1. Cd₃Mg₄S₄Se₃ (R3m, no. 160), (112̄0)-plane biaxial strain: -2.4%: PBEsol average volume per atom 24 Å³ per atom
2. Cs₂InBiCl₆ (P4/mmm, no. 123): PBEsol average volume per atom 34 Å³ per atom
3. TiO₂-II (Pbcn, no. 60), +0.8% axial strain in the [001] direction: PBE frequency of the lowest Γ-point optical mode (negative values denote imaginary frequencies) 129.1 cm-1
4. SrZrB₄C₄ (P4/m, no. 83): PET-OMAD-S (machine-learned potential) frequency of the lowest Γ-point optical mode (negative values denote imaginary frequencies) 142.1 cm-1
5. Ga₂O₂Se (I4/mmm, no. 139): PBE formation energy -0.9 eV/atom
6. RuCuAl₂ (P4/mmm, no. 123), (100)-plane biaxial strain: -3%: PBEsol electronic DOS in a window of about ±0.2 eV centered on the Fermi energy 0.289 states/eV per atom, average electron speed at the Fermi level 6.807 10⁵ m/s, strain energy per atom 18.80 meV atom⁻¹, average in-plane stress (tensile positive) -8.144 GPa
7. ordered WS₁.₅Se₀.₅, atomically thin sheet: GFN1-xTB (tight binding) electron band mass 0.41 m_e
8. Ga₅Al₃P₄As₄ (R3m, no. 160): MACE-MPA-0 (machine-learned potential) elastic stiffness coefficient c44 34.84 GPa, Hill-averaged Poisson ratio 0.287, theoretical Vickers hardness (Hv, empirical model) 5.973 GPa, polycrystalline longitudinal sound velocity 5.757 km s⁻¹, S-wave velocity of the polycrystalline material 3.146 km s⁻¹, ΘD (elastic) 371.9 K
9. rock-salt CaS (Fm-3m), at 2 GPa: HSE06@PBE calculated energy gap 3.5 eV; vs measured: CaS (Fm-3m) at ambient pressure: band gap 4.4 eV
10. spinel CdFe₂O₄: LAK (remark: not the ground state) net spin moment 1.4 μB per atom
11. LiCaTl₂ (F4̄3m, no. 216): PET-MAD-S 1.6 (machine-learned potential) average volume per atom 25 Å³ per atom
12. PbGe₅C₂ (P3m1, no. 156): optB86b-vdW electronic DOS in a window of about ±0.2 eV centered on the Fermi energy 0.219 states/eV per atom